DFT results

| Compound | Space group | System | Method | Remark | Result |
|---|---|---|---|---|---|
| ZnO | - | (Znᵢ + S_O) complex, charge +2, atom: S with 5 Zn at 2.28 to 2.40 Å, part of the defect | HSE06 ΔSCF on r2SCAN geometries | such values missed their lab check, which had only other elements | core-level S 2p binding-energy shift (relative to S on O's site at charge 0) 1.33 eV |
| molybdenite (MoS₂) | P6₃/mmc, hexagonal | point defect Hᵢ, 2H polytype, at the measured lattice, charge -1, atom: S with 1 H at 1.44 Å and 3 Mo at 2.43 to 2.74 Å, 1.4 Å from the defect | PBEsol ΔSCF on r2SCAN geometries | such values missed their lab check, which had only other elements | core-level S 2p binding-energy shift (relative to the perfect crystal) -0.03 eV |
| quartz (SiO₂) | P3₂21, trigonal | (V_Si + S_O) complex, charge 0, atom: S with 2 O at 1.62 Å and 1 Si at 2.47 Å, part of the defect | r2SCAN ΔSCF | such values missed their lab check, which had only other elements | core-level S 2p binding-energy shift (relative to S on O's site at charge 0) 4.30 eV; initial-state part of the S 2p shift (relative to S on O's site at charge 0) 4.30 eV; final-state (screening) part of the S 2p shift (relative to S on O's site at charge 0) 0.00 eV |
| tungstenite (WS₂) | P6₃/mmc, hexagonal | point defect Mo_W, 2H polytype, at the measured lattice, charge 0, atom: S with 1 Mo at 2.40 Å and 2 W at 2.40 Å, 2.4 Å from the defect | r2SCAN ΔSCF | such values missed their lab check, which had only other elements | core-level S 2p binding-energy shift (relative to the perfect crystal) -0.06 eV; initial-state part of the S 2p shift (relative to the perfect crystal) -0.02 eV; final-state (screening) part of the S 2p shift (relative to the perfect crystal) -0.04 eV |
| diamond cubic Si | Fd-3m | Al on Si's site next to S on Si's site, charge +1, atom: S with 3 Si at 2.39 Å and 1 Al at 2.49 Å, part of the defect | HSE06 ΔSCF on r2SCAN geometries | such values missed their lab check, which had only other elements; one k-point can split like atoms by about 0.3 eV; less sure, as charge may have moved towards the hole | core-level S 2p binding-energy shift (relative to S on Si's site at charge 0) 1.06 eV |